Calculations on an O atom (bonded to 1 In and 2 Zn at 1.88 to 2.00 Å) in InGaZnO₄ with an amorphous structure (quenched structure 7, no defects) with HSE06 on r²SCAN geometries (remark: such values missed their lab check; a learned potential made the glass) yield a quadrupole coupling C_Q of ¹⁷O of 5.18 MHz.